According to transition-state theory with Eckart tunneling on r2SCAN-D4//ωB97X-D3(BJ), the gas-phase ligand-exchange reaction SiF4 + BCl3 → SiClF3 + BCl2F (remark: not checked against measurements) has a decadic logarithm of the reaction rate constant in cm³ per molecule per second at 100 °C in the high-pressure limit of -29.8, a decadic logarithm of the reaction rate constant in cm³ per molecule per second at 200 °C in the high-pressure limit of -26.4, a decadic logarithm of the reaction rate constant in cm³ per molecule per second at 300 °C in the high-pressure limit of -24.2 and a decadic logarithm of the reaction rate constant in cm³ per molecule per second at 400 °C in the high-pressure limit of -22.6. At the transition-state theory with Eckart tunneling on ωB97M-V//ωB97X-D3(BJ) level, the gas-phase oxidative addition Pt(CH3)2(cod) + H2S → PtH(CH3)2(cod)(SH) (cod: 1,5-cyclooctadiene) (remark: this method missed its lab check on rates; part of the path wasn't followed, so the barrier may be higher; may be far slower at low pressure) shows a decadic logarithm of the reaction rate constant in cm³ per molecule per second at 100 °C in the high-pressure limit of -27.2, a decadic logarithm of the reaction rate constant in cm³ per molecule per second at 200 °C in the high-pressure limit of -24.3, a decadic logarithm of the reaction rate constant in cm³ per molecule per second at 300 °C in the high-pressure limit of -22.4 and a decadic logarithm of the reaction rate constant in cm³ per molecule per second at 400 °C in the high-pressure limit of -21.1. At the transition-state theory with Eckart tunneling on r2SCAN-D4//ωB97X-D3(BJ) level, the gas-phase oxidative addition Ir(hfac)(CO)2 + SiH2Cl2 → Ir(SiH2Cl)(hfac)Cl(CO)2 (hfac: hexafluoroacetylacetonate) (remark: the same calculation in ωB97M-V missed its lab check on rates; may be far slower at low pressure) shows a decadic logarithm of the reaction rate constant in cm³ per molecule per second at 100 °C in the high-pressure limit of -26.6, a decadic logarithm of the reaction rate constant in cm³ per molecule per second at 200 °C in the high-pressure limit of -24.2, a decadic logarithm of the reaction rate constant in cm³ per molecule per second at 300 °C in the high-pressure limit of -22.6 and a decadic logarithm of the reaction rate constant in cm³ per molecule per second at 400 °C in the high-pressure limit of -21.5. At the transition-state theory with Eckart tunneling on PW6B95-D3(BJ)//ωB97X-D3(BJ) level, the gas-phase reaction Mo(MeCp)(CO)(NO) + Si(OH)(CH3)(OSiH3)2 → MoH(OSi(CH3)(OSiH3)2)(MeCp)(CO)(NO) (second reactant: a molecular model of a silanol beside a methyl; surface modeled: a low-k organosilicate) (remark: not checked against measurements; overstated, as the saddle lies below the reactants) shows a decadic logarithm of the reaction rate constant in cm³ per molecule per second at 100 °C in the high-pressure limit of -12.3, a decadic logarithm of the reaction rate constant in cm³ per molecule per second at 200 °C in the high-pressure limit of -13.4, a decadic logarithm of the reaction rate constant in cm³ per molecule per second at 300 °C in the high-pressure limit of -14.1 and a decadic logarithm of the reaction rate constant in cm³ per molecule per second at 400 °C in the high-pressure limit of -14.6. At the transition-state theory with Eckart tunneling on ωB97M-V//ωB97X-D3(BJ) level, SiF4 + HBr → SiBrF3 + HF (gas-phase protonolysis) (remark: this method missed its lab check on rates) shows a decadic logarithm of the reaction rate constant in cm³ per molecule per second at 100 °C in the high-pressure limit of -35.0, a decadic logarithm of the reaction rate constant in cm³ per molecule per second at 200 °C in the high-pressure limit of -30.2, a decadic logarithm of the reaction rate constant in cm³ per molecule per second at 300 °C in the high-pressure limit of -27.0 and a decadic logarithm of the reaction rate constant in cm³ per molecule per second at 400 °C in the high-pressure limit of -24.8. At the transition-state theory with Eckart tunneling on ωB97M-V//ωB97X-D3(BJ) level, the gas-phase ligand exchange RuCl4 + SiH(CH3)3 → RuHCl3 + SiCl(CH3)3 (remark: not checked against measurements; a ground state's spin is unsure) shows a decadic logarithm of the reaction rate constant in cm³ per molecule per second at 100 °C in the high-pressure limit of -18.4, a decadic logarithm of the reaction rate constant in cm³ per molecule per second at 200 °C in the high-pressure limit of -17.6, a decadic logarithm of the reaction rate constant in cm³ per molecule per second at 300 °C in the high-pressure limit of -17.1 and a decadic logarithm of the reaction rate constant in cm³ per molecule per second at 400 °C in the high-pressure limit of -16.7. According to transition-state theory with Eckart tunneling on PW6B95-D3(BJ)//ωB97X-D3(BJ), the gas-phase protolysis Rh(CH2CHCHCH2)Cp + PH3 → Rh(CH2CHCHCH2)(PH2) + CpH (remark: the same calculation in ωB97M-V missed its lab check on rates) has a decadic logarithm of the reaction rate constant in cm³ per molecule per second at 100 °C in the high-pressure limit of -32.0, a decadic logarithm of the reaction rate constant in cm³ per molecule per second at 200 °C in the high-pressure limit of -28.0, a decadic logarithm of the reaction rate constant in cm³ per molecule per second at 300 °C in the high-pressure limit of -25.4 and a decadic logarithm of the reaction rate constant in cm³ per molecule per second at 400 °C in the high-pressure limit of -23.6. According to transition-state theory with Eckart tunneling on ωB97M-V//ωB97X-D3(BJ), the gas-phase ligand-exchange reaction SnHCl3 + BH3 → SnH2Cl2 + BH2Cl (remark: not checked against measurements; overstated, as the saddle lies below the reactants) has a decadic logarithm of the reaction rate constant in cm³ per molecule per second at 100 °C in the high-pressure limit of -14.3, a decadic logarithm of the reaction rate constant in cm³ per molecule per second at 200 °C in the high-pressure limit of -14.0, a decadic logarithm of the reaction rate constant in cm³ per molecule per second at 300 °C in the high-pressure limit of -13.9 and a decadic logarithm of the reaction rate constant in cm³ per molecule per second at 400 °C in the high-pressure limit of -13.7. According to transition-state theory with Eckart tunneling on PBE0-D3(BJ)//ωB97X-D3(BJ), the gas-phase abstraction TaH3Cp2 + CH3 → TaH2Cp2 + CH4 (remark: not checked against measurements; strong spin-orbit coupling is left out) has a decadic logarithm of the reaction rate constant in cm³ per molecule per second at 100 °C in the high-pressure limit of -12.9, a decadic logarithm of the reaction rate constant in cm³ per molecule per second at 200 °C in the high-pressure limit of -12.8, a decadic logarithm of the reaction rate constant in cm³ per molecule per second at 300 °C in the high-pressure limit of -12.8 and a decadic logarithm of the reaction rate constant in cm³ per molecule per second at 400 °C in the high-pressure limit of -12.7. According to transition-state theory with Eckart tunneling on PW6B95-D3(BJ)//ωB97X-D3(BJ), the gas-phase protolysis MoO2Br2 + PH3 → MoO2(PH2)Br + HBr (remark: the same calculation in ωB97M-V missed its lab check on rates) has a decadic logarithm of the reaction rate constant in cm³ per molecule per second at 100 °C in the high-pressure limit of -29.8, a decadic logarithm of the reaction rate constant in cm³ per molecule per second at 200 °C in the high-pressure limit of -26.3, a decadic logarithm of the reaction rate constant in cm³ per molecule per second at 300 °C in the high-pressure limit of -24.0 and a decadic logarithm of the reaction rate constant in cm³ per molecule per second at 400 °C in the high-pressure limit of -22.3. According to transition-state theory with Eckart tunneling on CCSD(T)//ωB97X-D3(BJ), the gas-phase protolysis SiCl3F + HCl → SiCl4 + HF (remark: the same calculation in ωB97M-V missed its lab check on rates) has a decadic logarithm of the reaction rate constant in cm³ per molecule per second at 100 °C in the high-pressure limit of -39.8, a decadic logarithm of the reaction rate constant in cm³ per molecule per second at 200 °C in the high-pressure limit of -34.2, a decadic logarithm of the reaction rate constant in cm³ per molecule per second at 300 °C in the high-pressure limit of -30.5 and a decadic logarithm of the reaction rate constant in cm³ per molecule per second at 400 °C in the high-pressure limit of -27.9. At the transition-state theory with Eckart tunneling on ωB97M-V//ωB97X-D3(BJ) level, the vapor-phase oxidative addition (OA) step Co(CO)3 + CH4 → CoH(CH3)(CO)3 (remark: this method missed its lab check on rates; may be far slower at low pressure) shows a decadic logarithm of the reaction rate constant in cm³ per molecule per second at 100 °C in the high-pressure limit of -24.7, a decadic logarithm of the reaction rate constant in cm³ per molecule per second at 200 °C in the high-pressure limit of -22.0, a decadic logarithm of the reaction rate constant in cm³ per molecule per second at 300 °C in the high-pressure limit of -20.3 and a decadic logarithm of the reaction rate constant in cm³ per molecule per second at 400 °C in the high-pressure limit of -19.0.